First-principles data

Al5 As4 Ga2 Sb3 (#160) / DFT (r2SCAN) / lowest optical phonon frequency at Γ (imaginary shown as negative): 33.30 cm⁻¹
Bi1 Ir1 Ti6 (#200) / PET-OMat-S (machine-learned potential) / lowest optical phonon frequency at Γ (imaginary shown as negative): 97.49 cm⁻¹
C2 Hf1 Si1 (#186), at 5 GPa / DFT (PBEsol) / lowest optical phonon frequency at Γ (imaginary shown as negative): 39.57 cm⁻¹
Pt1 Ru1 (#123) / DFT (r2SCAN) / lowest optical phonon frequency at Γ (imaginary shown as negative): 157.0 cm⁻¹
Al2 In5 Sb7 (#160) / DFT (r2SCAN) / lowest optical phonon frequency at Γ (imaginary shown as negative): 22.20 cm⁻¹ / average κ_L at 300 K: 11.45 W/(m·K) / in-plane (⊥ c) lattice thermal conductivity at 300 K: 12.81 W/(m·K) / c-axis lattice thermal conductivity at 300 K: 8.727 W/(m·K) / average κ_L at 300 K (isotopically pure): 11.54 W/(m·K)
Ti4Ru4C3N (I4mm) / DFT (PBEsol) / lowest optical phonon frequency at Γ (imaginary shown as negative): 92.34 cm⁻¹
Cs1 Ir1 Te2 (#166) / r2SCAN+D3(BJ)-ATM / lowest optical phonon frequency at Γ (imaginary shown as negative): 52.18 cm⁻¹
Cd4 S1 Se1 Te2 (#160), +1% biaxial strain in the (0001) plane / DFT (PBEsol) / lowest optical phonon frequency at Γ (imaginary shown as negative): 23.97 cm⁻¹